Calculated properties

1. Nb2CrRuN2 [P4mm], (110) surface, 6.4 Å film: r²SCAN density of states within about 0.2 eV of the Fermi level 0.673 states/eV per atom
2. Ba5AgZn4 [P4/mmm], (110) surface, 8.5 Å film: HSE density of states within about 0.2 eV of the Fermi level 0.802 states/eV per atom
3. intermetallic LaSc2In3 [P4/mmm]: LDA (VWN) density of states within about 0.2 eV of the Fermi level 0.681 states/eV per atom
4. (001) intermetallic Co2Pt surface [I41/amd], t_film = 5.5 Å: r²SCAN density of states within about 0.2 eV of the Fermi level 0.714 states/eV per atom, spin polarisation near the Fermi level -72.22 %, largest spin moment on one atom 2.140 μB
5. (001) intermetallic Zr2RhNi6 surface [C2/m], t_film = 18.0 Å: GGA-PBEsol density of states within about 0.2 eV of the Fermi level 1.095 states/eV per atom
6. intermetallic Pd4AuCu [P4/mmm]: MGGAC density of states within about 0.2 eV of the Fermi level 1.137 states/eV per atom
7. (010) intermetallic CoCu2Al4 surface [Cm], t_film = 4.1 Å: HSE density of states within about 0.2 eV of the Fermi level 0.259 states/eV per atom, largest spin moment on one atom 1.746 μB
8. zirconium tantalum carbide (ZrTaC2) [Pmmn]: r2SCAN+rVV10 density of states within about 0.2 eV of the Fermi level 0.259 states/eV per atom
9. TiRhPtZn [I-4m2], (100) surface, 8.0 Å film: HSE density of states within about 0.2 eV of the Fermi level 0.568 states/eV per atom
10. intermetallic AgAl3 [Pmmn]: OFR2 density of states within about 0.2 eV of the Fermi level 0.292 states/eV per atom
11. (110) intermetallic ScZrZn2 surface [P4/mmm], t_film = 9.2 Å: BLYP density of states within about 0.2 eV of the Fermi level 1.118 states/eV per atom
12. (001) Zr5C4N surface [Immm], t_film = 16.4 Å: GGA-PBEsol density of states within about 0.2 eV of the Fermi level 0.333 states/eV per atom
13. intermetallic TiAu9 [C2/m]: r²SCAN density of states within about 0.2 eV of the Fermi level 0.417 states/eV per atom
14. hafnium zirconium tantalum silicide (Hf2ZrTaSi2) [Fmm2], (110)-oriented surface, t_film = 8.9 Å: SOGGA density of states within about 0.2 eV of the Fermi level 0.844 states/eV per atom
15. ZrCoNiZn [F-43m], (110) surface, 8.5 Å film: HSE density of states within about 0.2 eV of the Fermi level 0.487 states/eV per atom
16. Ti2GaGe3 [Amm2], (110) surface, 7.7 Å film: HSE density of states within about 0.2 eV of the Fermi level 0.355 states/eV per atom
17. Ru3RhAl4 [I4/mmm], (100) surface, 6.3 Å film: r²SCAN (remark: doubtful) density of states within about 0.2 eV of the Fermi level 0.691 states/eV per atom
18. NiCuAl [Cmcm], (010) surface, 5.9 Å film: N12 (remark: doubtful) density of states within about 0.2 eV of the Fermi level 0.444 states/eV per atom
19. V4AuAsN2 [P-6m2], (11-20) surface, 4.5 Å film: r2SCAN+SOC density of states within about 0.2 eV of the Fermi level 0.828 states/eV per atom
20. Mg5Pd6Sn [P2/m], (001) surface, 6.6 Å film: GGA-PBEsol density of states within about 0.2 eV of the Fermi level 0.460 states/eV per atom
21. (110) intermetallic NiSn6Bi surface [C2/m], t_film = 17.1 Å: GGA-PBEsol density of states within about 0.2 eV of the Fermi level 0.453 states/eV per atom
22. hafnium titanium niobium nitride (Hf2TiNbN4) [I-4m2], (100)-oriented surface, t_film = 6.6 Å: r²SCAN density of states within about 0.2 eV of the Fermi level 0.404 states/eV per atom
23. (110) L21 GaNi2Sc surface, t_film = 10.5 Å: BEEF-vdW density of states within about 0.2 eV of the Fermi level 0.685 states/eV per atom
24. MgY3Ir3Zn2 [Amm2]: GGA-PBEsol density of states within about 0.2 eV of the Fermi level 0.504 states/eV per atom, shear modulus (Hill average) 39.79 GPa, Young's modulus (Hill average) 107.1 GPa, Poisson's ratio (Hill average) 0.346, longitudinal speed of sound in a polycrystal 4.165 km/s, transverse speed of sound in a polycrystal 2.022 km/s
25. (001) intermetallic NiCu3 surface [Pmmn], t_film = 17.2 Å: GGA-PBEsol density of states within about 0.2 eV of the Fermi level 0.452 states/eV per atom
26. intermetallic SrY4In5 [P4/mmm]: HSE density of states within about 0.2 eV of the Fermi level 0.450 states/eV per atom
27. intermetallic NbW4Mo2 [Fmm2]: GGA-PBEsol density of states within about 0.2 eV of the Fermi level 0.442 states/eV per atom, shear modulus (Hill average) 130.7 GPa, Young's modulus (Hill average) 340.4 GPa, Poisson's ratio (Hill average) 0.303, longitudinal speed of sound in a polycrystal 5.493 km/s, transverse speed of sound in a polycrystal 2.922 km/s
28. hafnium indium nitride (Hf6In2N) [P-3m1], (0001)-oriented surface, t_film = 15.3 Å: r²SCAN density of states within about 0.2 eV of the Fermi level 1.017 states/eV per atom
29. (010) intermetallic NbW4Mo surface [Amm2], t_film = 4.7 Å: GGA-PBEsol density of states within about 0.2 eV of the Fermi level 0.722 states/eV per atom
30. (110) intermetallic Y2ZnAl surface [Fm-3m], t_film = 7.5 Å: GGA-PBEsol (remark: doubtful) density of states within about 0.2 eV of the Fermi level 0.765 states/eV per atom
31. (001) intermetallic AuAl surface [P4/nmm], t_film = 10.5 Å: rMS-RPBEl (remark: doubtful) density of states within about 0.2 eV of the Fermi level 0.288 states/eV per atom
32. (101) intermetallic TaCu surface [P4/nmm], t_film = 10.4 Å: r²SCAN density of states within about 0.2 eV of the Fermi level 0.770 states/eV per atom